MACE-MPA-0+D3(BJ) (machine-learned potential) gives beta-InSe (space group P63/mmc) (at 1 GPa) a lowest optical phonon frequency at Γ (imaginary shown as negative) of 18.84 1/cm.

PET-MAD-S 1.6 (machine-learned potential) predicts that Ge3SSe2 (space group Immm) has a lowest optical phonon frequency at Γ (imaginary shown as negative) of -141.8 1/cm.

PBE predicts that Cu2AlGaO4 (space group P-3m1) has a lowest optical phonon frequency at Γ (imaginary shown as negative) of 60.99 1/cm, a mean electronic dielectric constant ε∞ of 5.642 and an orientationally averaged refractive index in the long-wavelength limit of 2.375.

CHGNet 0.3.0 (machine-learned potential) gives Al2AsSb (space group R3m) (+2% biaxial strain in the (11-20) plane, other dimensions held) a lowest optical phonon frequency at Γ (imaginary shown as negative) of 36.89 1/cm.